CaLaAuCu (F-43m) by RPA@r2SCAN (remark: doubtful: it includes the strain energy of another functional's geometry) => heat of formation -0.42 eV atom⁻¹
SnPb5SeTe5 (Cm) by DFT (PBEsol) => heat of formation -0.38 eV atom⁻¹